DFT results

A thin (11-20)-oriented layer of Hf (around 10 angstroms thick, outermost hafnium swapped out for scandium) was studied in GGA-PBE, where its average nearest-neighbour interatomic distance equals 3.041 Å, its thickness between the outermost atoms equals 8.001 Å and its separation between a replacement atom and the closest atom in the rest of the thin film equals 3.022 Å.
Within r²SCAN, a MgO(001) slab (film thickness 10.5 Å) is found to have an average nearest-neighbour interatomic distance of 2.090 Å, an extent of the slab's atomic coordinates along the surface normal of 8.437 Å and a minimum interatomic distance of 2.080 Å.
a Cu2InGaO4(11-20) slab (P-3m1) (film thickness 4.7 Å) was studied in GGA-PBEsol, where its average nearest-neighbour interatomic distance equals 1.863 Å, its extent of the slab's atomic coordinates along the surface normal equals 3.296 Å and its minimum interatomic distance equals 1.798 Å.
Within GGA-PBEsol, a Sn4As3(10-11) slab (R-3m) (film thickness 7.0 Å) is found to have an average nearest-neighbour interatomic distance of 2.744 Å, an extent of the slab's atomic coordinates along the surface normal of 5.943 Å and a minimum interatomic distance of 2.682 Å.
an YSn3(111) slab (Pm-3m) (film thickness 8.0 Å) was studied in DFT-LDA, where its average nearest-neighbour interatomic distance equals 3.159 Å, its extent of the slab's atomic coordinates along the surface normal equals 5.465 Å and its minimum interatomic distance equals 3.072 Å.
Within GGA-PBEsol, a PtPdZn2(110) slab (Pmmm) (film thickness 6.6 Å) is found to have an average nearest-neighbour interatomic distance of 2.580 Å, an extent of the slab's atomic coordinates along the surface normal of 4.549 Å and a minimum interatomic distance of 2.527 Å.
Within GGA-PBEsol, a MnCoB4(110) slab (Pmm2) (film thickness 4.7 Å) is found to have an average nearest-neighbour interatomic distance of 1.768 Å, an extent of the slab's atomic coordinates along the surface normal of 3.029 Å and a minimum interatomic distance of 1.655 Å.
a beta-Nb2N(10-10) slab (film thickness 13.7 Å) was studied in GGA-PBEsol, where its average nearest-neighbour interatomic distance equals 2.111 Å, its extent of the slab's atomic coordinates along the surface normal equals 12.15 Å and its minimum interatomic distance equals 1.998 Å.
a ZrTiN2(010) slab (C2/m) (film thickness 4.7 Å) was studied in GGA-PBEsol, where its average nearest-neighbour interatomic distance equals 2.101 Å, its extent of the slab's atomic coordinates along the surface normal equals 3.019 Å and its minimum interatomic distance equals 2.023 Å.
a CoNiAl2(110) slab (Pmm2) (film thickness 8.7 Å) was studied in GGA-PBE, where its average nearest-neighbour interatomic distance equals 2.424 Å, its extent of the slab's atomic coordinates along the surface normal equals 6.840 Å and its minimum interatomic distance equals 2.380 Å.
Within GGA-PBEsol, a L12 Pd3Fe(111) slab (film thickness 8.8 Å) is found to have an average nearest-neighbour interatomic distance of 2.604 Å, an extent of the slab's atomic coordinates along the surface normal of 6.641 Å and a minimum interatomic distance of 2.595 Å.
a K3SbS4(001) slab (I-43m) (film thickness 15.3 Å) was studied in GGA-PBEsol, where its average nearest-neighbour interatomic distance equals 2.647 Å, its extent of the slab's atomic coordinates along the surface normal equals 14.05 Å and its minimum interatomic distance equals 2.342 Å.
The (11-20) surface of Ge2TeSe (R3m) (10.1 Å film) was studied in GGA-PBEsol, where its average nearest-neighbour interatomic distance equals 2.612 Å, its extent of the slab's atomic coordinates along the surface normal equals 8.267 Å and its minimum interatomic distance equals 2.426 Å.
Within GGA-PBE, a CoCuAl2(110) slab (Cmme) (film thickness 6.4 Å) is found to have an average nearest-neighbour interatomic distance of 2.451 Å, an extent of the slab's atomic coordinates along the surface normal of 4.526 Å and a minimum interatomic distance of 2.395 Å.
an AlCu(110) slab (P4/mmm) (film thickness 4.0 Å) was studied in GGA-PBEsol, where its average nearest-neighbour interatomic distance equals 2.518 Å, its extent of the slab's atomic coordinates along the surface normal equals 2.145 Å and its minimum interatomic distance equals 2.413 Å.
A thin (001)-oriented layer of ZrGeO4 (around 10 angstroms thick, outermost oxygen swapped out for sulfur) was studied in GGA-PBEsol, where its average nearest-neighbour interatomic distance equals 1.915 Å, its thickness between the outermost atoms equals 11.08 Å and its separation between a replacement atom and the closest atom in the rest of the thin film equals 2.182 Å.
a MoSi3C4(11-20) slab (P3m1) (film thickness 7.7 Å) was studied in GGA-PBEsol, where its average nearest-neighbour interatomic distance equals 1.850 Å, its extent of the slab's atomic coordinates along the surface normal equals 6.475 Å and its minimum interatomic distance equals 1.760 Å.
a CoNi2(100) slab (C2/m) (film thickness 18.0 Å) was studied in GGA-PBEsol, where its average nearest-neighbour interatomic distance equals 2.421 Å, its extent of the slab's atomic coordinates along the surface normal equals 15.95 Å and its minimum interatomic distance equals 2.409 Å.
a H-phase Ti2AlC(10-10) slab (film thickness 10.6 Å) was studied in GGA-PBE, where its average nearest-neighbour interatomic distance equals 2.257 Å, its extent of the slab's atomic coordinates along the surface normal equals 9.266 Å and its minimum interatomic distance equals 2.039 Å.
Within GGA-PBEsol, the (10-10) surface of CaCdPb (P-62m) (6.7 Å film) is found to have an average nearest-neighbour interatomic distance of 3.054 Å, an extent of the slab's atomic coordinates along the surface normal of 5.383 Å and a minimum interatomic distance of 2.939 Å.
A 2D form of NbMoS4 (Cm) (layer count 1) was studied in PBE+D3(BJ), where its average nearest-neighbour interatomic distance equals 2.422 Å, its thickness between the outermost atoms equals 3.140 Å, its lattice parameter along the a axis equals 3.243 Å and its length of lattice vector b equals 5.623 Å.
Within GGA-PBE, the (100) surface of TiMoSi2 (Pmn21) (5.9 Å film) is found to have an average nearest-neighbour interatomic distance of 2.457 Å, an extent of the slab's atomic coordinates along the surface normal of 4.155 Å and a minimum interatomic distance of 2.417 Å.
a Bi2O2Se(101) slab (I4/mmm) (film thickness 11.1 Å) was studied in r²SCAN, where its average nearest-neighbour interatomic distance equals 2.342 Å, its extent of the slab's atomic coordinates along the surface normal equals 9.699 Å and its minimum interatomic distance equals 2.147 Å.
Within GGA-PBE, an AuIn2(110) slab (Fm-3m) (film thickness 9.5 Å) is found to have an average nearest-neighbour interatomic distance of 2.881 Å, an extent of the slab's atomic coordinates along the surface normal of 7.443 Å and a minimum interatomic distance of 2.836 Å.
Within GGA-PBEsol, the (010) surface of orthorhombic InS (Pnnm) (21.3 Å film) is found to have an average nearest-neighbour interatomic distance of 2.541 Å, an extent of the slab's atomic coordinates along the surface normal of 18.62 Å and a minimum interatomic distance of 2.519 Å.
Within GGA-PBE, a ScVC2(11-20) slab (R-3m) (film thickness 9.2 Å) is found to have an average nearest-neighbour interatomic distance of 2.014 Å, an extent of the slab's atomic coordinates along the surface normal of 7.845 Å and a minimum interatomic distance of 1.895 Å.
The (11-20) surface of Be2Co4GaGe (R-3m) (9.6 Å film) was studied in GGA-PBEsol, where its average nearest-neighbour interatomic distance equals 2.316 Å, its extent of the slab's atomic coordinates along the surface normal equals 8.164 Å and its minimum interatomic distance equals 2.280 Å.
Within GGA-PBE, a PbCdTe2(11-20) slab (R-3m) (film thickness 6.7 Å) is found to have an average nearest-neighbour interatomic distance of 2.932 Å, an extent of the slab's atomic coordinates along the surface normal of 4.570 Å and a minimum interatomic distance of 2.805 Å.
The (311) surface of Cu (Fm-3m) (10.7 Å film) was studied in GGA-PBEsol, where its average nearest-neighbour interatomic distance equals 2.469 Å, its extent of the slab's atomic coordinates along the surface normal equals 9.459 Å and its minimum interatomic distance equals 2.438 Å.
The (110) surface of WMoSi4 (P4/mmm) (4.6 Å film) was studied in GGA-PBE, where its average nearest-neighbour interatomic distance equals 2.538 Å, its extent of the slab's atomic coordinates along the surface normal equals 2.641 Å and its minimum interatomic distance equals 2.518 Å.
a CoPd(110) slab (Pmmm) (film thickness 8.5 Å) was studied in GGA-PBEsol, where its average nearest-neighbour interatomic distance equals 2.463 Å, its extent of the slab's atomic coordinates along the surface normal equals 6.567 Å and its minimum interatomic distance equals 2.323 Å.
Within GGA-PBE, a SnO2(110) slab (I-42d) (film thickness 8.3 Å) is found to have an average nearest-neighbour interatomic distance of 1.966 Å, an extent of the slab's atomic coordinates along the surface normal of 4.563 Å and a minimum interatomic distance of 1.943 Å.